{"formula": "Bi₃AlO₆ (bismuth aluminum oxide)", "sg": "R3", "xc": "SevenNet-l3i5 (machine-learned potential)", "G_Hill [GPa]": 15.32, "E_Hill [GPa]": 43.57, "elastic tensor component C11 [GPa]": 161.9, "elastic tensor component C12 [GPa]": 129.2, "elastic tensor component C13 [GPa]": 61.31, "elastic tensor component C33 [GPa]": 91.65}
{"formula": "rock-salt InN", "sg": "Fm-3m", "case": "on the lattice of ScN", "xc": "DFT (PBEsol)", "G_Hill [GPa]": 146.8, "E_Hill [GPa]": 379.5, "elastic tensor component C11 [GPa]": 517.2, "elastic tensor component C12 [GPa]": 198.5, "elastic tensor component C44 [GPa]": 139.0}
{"formula": "Mg₄GeSiO₈", "sg": "F-43m", "case": "in the unit cell of Mg₄SnSiO₈", "xc": "r2SCAN meta-GGA", "G_Hill [GPa]": 100.3, "E_Hill [GPa]": 241.2, "elastic tensor component C11 [GPa]": 237.9, "elastic tensor component C12 [GPa]": 83.51, "elastic tensor component C44 [GPa]": 119.5}
{"formula": "Zr₇As₄O₈", "sg": "P-1", "xc": "SevenNet-l3i5 (machine-learned potential)", "remark": "doubtful: it relaxed to a cell whose proportions differ from the given one's by over 8%", "G_Hill [GPa]": 32.95, "E_Hill [GPa]": 88.11, "Poisson's ratio (Hill)": 0.337, "longitudinal sound velocity v_l (polycrystalline) [km/s]": 4.889, "transverse sound velocity v_t of the polycrystalline aggregate [km/s]": 2.425, "elastic-constant Debye temperature T_D [K]": 317.5}
{"formula": "ordered Mg₀.₂Zn₀.₈O", "sg": "I-4m2", "xc": "rigid-ion Morse (force field)", "G_Hill [GPa]": 36.24, "E_Hill [GPa]": 100.4, "elastic tensor component C11 [GPa]": 216.3, "elastic tensor component C12 [GPa]": 83.13, "elastic tensor component C13 [GPa]": 135.4, "elastic tensor component C33 [GPa]": 163.8}
{"formula": "YScGaN3", "sg": "P3m1", "xc": "PET-OMAD-S (machine-learned potential)", "G_Hill [GPa]": 71.75, "E_Hill [GPa]": 190.8, "elastic tensor component C11 [GPa]": 332.8, "elastic tensor component C12 [GPa]": 139.0, "elastic tensor component C13 [GPa]": 92.78, "elastic tensor component C33 [GPa]": 364.8}
{"formula": "FeInO₃ (iron indium oxide)", "sg": "R32", "xc": "MACE-MPA-0 (machine-learned potential)", "G_Hill [GPa]": 66.50, "E_Hill [GPa]": 176.2}
{"formula": "TlY₂CuS₄ (thallium yttrium copper sulfide)", "sg": "Cmcm", "xc": "PET-MAD-S 1.6 (machine-learned potential)", "G_Hill [GPa]": 32.60, "E_Hill [GPa]": 82.04}